Calculated properties

Calculations on a surface Hf atom (bonded to 4 O, 2 F and H; 1.1 Å below the adsorbate-free surface's top heavy atom) beside intact adsorbed Si2H6 on F-terminated monoclinic HfO2(001) (7.6 bridging F/nm²) (adsorption density 0.95 nm⁻²) with HSE06 ΔSCF on r²SCAN+rVV10 geometries (remark: its lab check passed, but had no case like this; one of several forms of this termination; the surface is metastable, as it has a lower form; less sure for a transition metal in a compound) yield a Hf 4f7/2 binding energy shift relative to the substrate peak of 0.10 eV.

With HSE06, we obtain for an N dangling bond (backed by two Si and one Ga) with added F near the interface of Si3N4 on the polar faces of GaN (1.1 Å into the amorphous Si3N4 from interface 1, the Ga face, (0001), of GaN against Si3N4) (remark: one site in one model; the defect moves or rebonds away from this site) a total spin magnetisation in charge state 0 of 0.00 μ_B, a F–N bond length, the shortest bond of the F atom, in charge state 0 of 1.435 Å and an IAO-based partial atomic charge on F at total charge 0 of -0.23 e.